First-principles data

## BiSbS2I2 (Pmc2_1), tin substituting for bismuth (Sn_{Bi}), 1 of 4 replaced
PBE+D3(BJ) results
substitution energy: 0.54 eV

## Mg2PdAg (P4/mmm), lead substituting for silver (Pb_{Ag}), 1 of 8 replaced
PBE results
substitution energy: 0.53 eV

## cubic SrZrO3, tantalum substituting for zirconium (Ta_{Zr}), 1 of 8 replaced
r2SCAN results
remark: doubtful: it includes the strain energy of another functional's geometry
substitution energy: 2.38 eV

## CaPd5 (P6/mmm), strontium substituting for calcium (Sr_{Ca}), 1 of 6 replaced
PBEsol results
substitution energy: 0.00 eV

## CdZnSe2 (P-4m2), magnesium substituting for zinc (Mg_{Zn}), 1 of 8 replaced
PBEsol results
remark: doubtful
substitution energy: -1.12 eV

## Co3Zn2O8 (P6_3mc), copper substituting for zinc (Cu_{Zn}) (4-fold site), 1 of 4 replaced
r2SCAN results
remark: doubtful
substitution energy: 2.24 eV

## GeSi3 (R-3), antimony substituting for germanium (Sb_{Ge}), 1 of 8 replaced
PBE results
substitution energy: 0.48 eV

## SnGe7 (P3m1), indium substituting for tin (In_{Sn}), 1 of 4 replaced
PBEsol results
substitution energy: 0.21 eV

## half-Heusler VCoSb, tantalum substituting for vanadium (Ta_{V}), 1 of 8 replaced
MACE-MPA-0 (machine-learned potential) results
substitution energy: -0.07 eV

## SnSi3C2Ge2 (R3m), bismuth substituting for tin (Bi_{Sn}), 1 of 4 replaced
PBE+D3 results
remark: doubtful: it includes the strain energy of another functional's geometry
substitution energy: 1.73 eV

## SbSeI (Pnma), arsenic substituting for selenium (As_{Se}), 1 of 8 replaced
PBE+D3(BJ) results
substitution energy: 1.45 eV

## CuAu-ordered InGaP2, tin substituting for gallium (Sn_{Ga}), 1 of 8 replaced
MACE-MPA-0 (machine-learned potential) results
substitution energy: 0.99 eV

## HfSnS3Se (P3m1), arsenic substituting for sulfur (As_{S}) (site 2 of 3), 1 of 12 replaced
r²SCAN+D3(BJ) results
remark: doubtful
substitution energy: 2.89 eV

## TaSiC2 (P3m1), arsenic substituting for carbon (As_{C}) (next to 3 Si and 1 Ta), 1 of 18 replaced
PBE results
substitution energy: 0.23 eV

## HgIn2Se4 (I-4), gold substituting for mercury (Au_{Hg}), 1 of 5 replaced
revTPSS results
remark: doubtful: it includes the strain energy of another functional's geometry
substitution energy: 1.51 eV

## β-LiAl (Fd-3m), silver substituting for lithium (Ag_{Li}), 1 of 16 replaced
PBE results
substitution energy: 0.34 eV

## Sn2Si5 (R3m), antimony substituting for tin (Sb_{Sn}) (site 1 of 4), 1 of 12 replaced
rVV10 results
remark: doubtful: it includes the strain energy of another functional's geometry
substitution energy: 0.61 eV

## WMo3Se4Te4 (P3m1), bismuth substituting for tellurium (Bi_{Te}) (site 2 of 4), 1 of 12 replaced
r²SCAN+rVV10 results
remark: doubtful: it includes the strain energy of another functional's geometry
substitution energy: 1.43 eV

## In (I-43m), substitutional tin impurity (Sn_{In}) (site 1 of 4), 1 of 29 replaced
SevenNet-l3i5 (machine-learned potential) results
substitution energy: 0.14 eV

## TaMoCo6 (P4/mmm), tungsten substituting for tantalum (W_{Ta}), 1 of 4 replaced
PET-MAD-S 1.6 (machine-learned potential) results
substitution energy: 0.80 eV

## Ti2CdPb (Pmmm), aluminum substituting for cadmium (Al_{Cd}), 1 of 8 replaced
WC results
remark: doubtful: it includes the strain energy of another functional's geometry
substitution energy: -0.46 eV

## NaIO2F2 (Cmcm), cadmium substituting for sodium (Cd_{Na}), 1 of 4 replaced
WC results
remark: doubtful: it includes the strain energy of another functional's geometry
substitution energy: 2.71 eV

## In4AlP3Sb2 (Cm), Sn substituting for Sb (next to 3 Al and 1 In), 1 in 6
r2SCAN results
substitution energy: 1.27 eV

## WGeSi (Amm2), indium substituting for germanium (In_{Ge}) (next to 5 Ge and 5 W), 1 of 8 replaced
PET-MAD-S 1.6 (machine-learned potential) results
substitution energy: 1.13 eV